[r2SCAN meta-GGA] V4W3 [I4/mmm]: net magnetization = 0.00 μB per atom
[vdW-DF-cx] Tb2Cl5F [Pm] (remark: 4f moments left out): net magnetization = 0.00 μB per atom